Simulation summary

Ti2MoNbRu4 in Pmmm, (100) in-plane biaxial strain of -1.2%
functional: PET-MAD-S 1.6 (machine-learned potential)
energy relative to the unstrained cell: 4.233 meV/atom
mean in-plane stress, positive in tension: -3.703 GPa

InGaAl2N4 in P3m1, (0001) in-plane biaxial strain of +1%
functional: PET-OMat-S+D3(BJ) (machine-learned potential)
energy relative to the unstrained cell: 2.672 meV/atom
mean in-plane stress, positive in tension: 3.514 GPa

H4SnN2F2 in C2/m, +0.75% shear strain between [001] and [010]
functional: r2SCAN+D3(BJ)
energy relative to the unstrained cell: 0.005 meV/atom
shear stress: 0.058 GPa

Cd4S2SeTe in Cm, (001) in-plane biaxial strain of -2%
functional: DFT (r2SCAN)
energy relative to the unstrained cell: 5.166 meV/atom
mean in-plane stress, positive in tension: -1.351 GPa

zincblende ZnSe, (001) in-plane biaxial strain of +3.6%
functional: PET-MAD-S 1.6 (machine-learned potential)
energy relative to the unstrained cell: 14.16 meV/atom
mean in-plane stress, positive in tension: 2.670 GPa

Ga5As4Sb in R3m, uniaxially strained by -1.2% along [0001]
functional: DFT-PBEsol
energy relative to the unstrained cell: 1.397 meV/atom
uniaxial stress, positive in tension: -1.470 GPa

tetragonal perovskite BaTiO3, (001) in-plane biaxial strain of -1%
functional: CHGNet 0.3.0+D3(BJ) (machine-learned potential)
energy relative to the unstrained cell: 2.244 meV/atom
mean in-plane stress, positive in tension: -2.751 GPa

BaSrHf2O6 in P4/mmm, uniaxially strained by -0.5% along [001]
functional: DFT-PBE
energy relative to the unstrained cell: 0.381 meV/atom
uniaxial stress, positive in tension: -1.527 GPa

Ni2InSb in Pmn21, +5.4% shear strain between [001] and [010]
functional: DFT-PBEsol
energy relative to the unstrained cell: 8.172 meV/atom
shear stress: 2.904 GPa

Ba2ZrTiO6 in P4/mmm, +1% uniaxial strain along [110]
functional: rigid-ion Morse (force field)
energy relative to the unstrained cell: 0.850 meV/atom
uniaxial stress, positive in tension: 1.947 GPa

MoSiC2 in P3m1, (0001) in-plane biaxial strain of +0.75%
functional: PET-OMat-S (machine-learned potential)
energy relative to the unstrained cell: 1.441 meV/atom
mean in-plane stress, positive in tension: 2.579 GPa

Li3Ni3AgO8 in R-3m, (0001) in-plane biaxial strain of +1%
functional: SevenNet-l3i5 (machine-learned potential)
energy relative to the unstrained cell: 1.159 meV/atom
mean in-plane stress, positive in tension: 1.842 GPa

4H-SiC, (11-20) in-plane biaxial strain of -1%
functional: MACE-MPA-0 (machine-learned potential)
energy relative to the unstrained cell: 3.500 meV/atom
mean in-plane stress, positive in tension: -5.387 GPa

HfTi5N6 in P-1, -1.2% biaxial strain in the (100) plane
functional: GFN1-xTB (tight binding)
energy relative to the unstrained cell: 2.879 meV/atom
mean in-plane stress, positive in tension: -5.319 GPa

KNaCl2 in P-3m1, (0001) in-plane biaxial strain of +1.5%
functional: PET-OMat-S (machine-learned potential)
energy relative to the unstrained cell: 1.529 meV/atom
mean in-plane stress, positive in tension: 0.575 GPa

orthorhombic Ba2SiO4 in Pnma, +0.75% biaxial strain in the (010) plane
functional: DFT-PBEsol
energy relative to the unstrained cell: 0.662 meV/atom
mean in-plane stress, positive in tension: 1.093 GPa

ZrN in P6_3/mmc, uniaxially strained by -1.5% along [11-20]
functional: CHGNet 0.3.0 (machine-learned potential)
energy relative to the unstrained cell: 1.329 meV/atom
uniaxial stress, positive in tension: -2.237 GPa

Ti2SnMoS8 in C2/m, under +3.6% shear between [010] and [100]
functional: PET-MAD-S 1.6 (machine-learned potential)
energy relative to the unstrained cell: 2.988 meV/atom
shear stress: 1.276 GPa

Ge2SiN4 in P2_1/m, +2.4% biaxial strain parallel to (001), zero out-of-plane strain
functional: PET-OMAD-S+D3(BJ) (machine-learned potential)
energy relative to the unstrained cell: 19.12 meV/atom
mean in-plane stress, positive in tension: 10.54 GPa

AgAlSeTe in Cc, -2.4% biaxial strain in the (001) plane
functional: DFT-PBE
energy relative to the unstrained cell: 5.144 meV/atom
mean in-plane stress, positive in tension: -1.232 GPa

Li2SrTaNbO7 in I4mm, uniaxial strain ∥ [001]: -3%, transverse dimensions constant
functional: DFT-PBEsol
energy relative to the unstrained cell: 3.768 meV/atom
uniaxial stress, positive in tension: -2.953 GPa

PtCu3Al6 in Pm, uniaxially strained by +2% along [001]
functional: PET-MAD-S 1.6 (machine-learned potential)
energy relative to the unstrained cell: 3.356 meV/atom
uniaxial stress, positive in tension: 3.540 GPa

TiVSi4 in Amm2, (010) in-plane biaxial strain of -2.4%
functional: DFT-PBEsol
energy relative to the unstrained cell: 12.87 meV/atom
mean in-plane stress, positive in tension: -6.446 GPa

CrTiNbN3 in P-3m1, +2.4% uniaxial strain along [0001]
functional: DFT-PBEsol
remark: doubtful
energy relative to the unstrained cell: 4.254 meV/atom

MnCoPdNi in Pmm2, +2% biaxial strain parallel to (010), zero out-of-plane strain
functional: DFT-PBE
remark: doubtful
energy relative to the unstrained cell: 10.07 meV/atom

LiIrAu in Imma, uniaxially strained by -3.6% along [100]
functional: PET-OMat-S (machine-learned potential)
energy relative to the unstrained cell: 23.51 meV/atom
uniaxial stress, positive in tension: -12.45 GPa

GaAlPSb in Pmm2, under +6.75% shear between [010] and [001]
functional: DFT-PBEsol
energy relative to the unstrained cell: 15.64 meV/atom
shear stress: 3.049 GPa

W2ReMoO8, free-standing 2D crystal, biaxial in-plane strain ε = +1.5%
functional: DFT-PBEsol
remark: doubtful
energy relative to the unstrained cell: 8.761 meV/atom

Ag2GaVTe4 in I-4, uniaxially strained by +1% along [001]
functional: SevenNet-0 (machine-learned potential)
energy relative to the unstrained cell: 0.182 meV/atom
uniaxial stress, positive in tension: 0.182 GPa

MgZn2O3 in P3m1, +0.75% biaxial strain in the (0001) plane
functional: DFT-PBE
energy relative to the unstrained cell: 0.936 meV/atom
mean in-plane stress, positive in tension: 1.782 GPa

InGaSSe in P-6m2, uniaxially strained by -3% along [0001]
functional: DFT (LDA)
energy relative to the unstrained cell: 3.346 meV/atom
uniaxial stress, positive in tension: -1.421 GPa

PbF2 in Fm-3m, +1.2% biaxial strain in the (001) plane
functional: vdW-DF
energy relative to the unstrained cell: 1.740 meV/atom
mean in-plane stress, positive in tension: 1.131 GPa